Calculated properties

Compound; Symmetry; Case; Theory; Result
Sn4SSe6Te; P3m1; +4.5% uniaxial strain along [11-20], other dimensions held; HISS; calculated band gap E_g 0.00 eV
C2H8N4O3; P21/c; P = 1.5 GPa; rVV10; calculated lowest direct bandgap 5.016 eV